First-principles data

PET-OMat-S (machine-learned potential) run on orthorhombic Ta3VNi2 in #42 finished: ΔHf = -0.18 eV/atom
DFT (r2SCAN) run on inverse Heusler Mn2CoSi (remark: doubtful) finished: ΔHf = -0.34 eV/atom
hybrid DFT (HSE06) run on rhombohedral KSc2NbO6 in #146 (remark: doubtful: it includes the strain energy of another functional's geometry) finished: ΔHf = -3.12 eV/atom
DFT-LDA run on orthorhombic Ag6Au2In in #71 (remark: doubtful: it includes the strain energy of another functional's geometry) finished: ΔHf = -0.05 eV/atom